formula	space group	theory	frequency of the lowest Γ-point optical mode (negative values denote imaginary frequencies) [cm^-1]
AgHSe	Aem2	PET-OMat-S+D3(BJ) (machine-learned potential)	45.14